Computed values

r2SCAN meta-GGA predicts that NiIr2Se4 (C2/m) (under uniaxial strain of -2.4% in the [001] direction, other dimensions fixed) has an electronic density of states near the Fermi level (within about 0.2 eV) of 0.635 states/eV per atom.
DFT (PBEsol) predicts that Hf5Fe4Ga (P4/mmm) has a lowest zone-center optical phonon frequency (negative if imaginary) of 43.04 cm⁻¹.
HSE06 hybrid DFT gives Hg7O3Cl2 (Pbcm) (+2% equibiaxial strain in (001)) a distance from O to its farthest first-shell neighbor of 2.316 Å and a (001) out-of-plane strain of -2.938 %.
r²SCAN+D3(BJ) gives C14H24Si2 (C2/m) (at 1 GPa) (remark: doubtful) a direction-averaged hole mass m_h (harmonic mean) of 2.381 m_e.
DFT (PBEsol) gives manganese disulfide (Fd-3m) (cell parameters taken from TiS2) a net spin moment of 0.97 μB per atom.
PET-MAD-S 1.6+D3(BJ) (machine-learned potential) predicts that CH3BrClF (Pnma) has a lowest zone-center optical phonon frequency (negative if imaginary) of 29.11 cm⁻¹.
vdW-DF2 predicts that CaSc2Pt3 (P4/mmm) has an electronic density of states near the Fermi level (within about 0.2 eV) of 0.553 states/eV per atom.
DFT (PBEsol) predicts that Y5PAs4 (Immm) has a calculated bandgap energy of 0.00 eV.